Calculated properties

mercury beryllium telluride (HgBeTe2) (space group I-42d, tetragonal), shells: Te 5p | PBEsol-1/2 on Te 5p | energy gap calculated using PBEsol-1/2 on the tellurium 5p shell 2.06 eV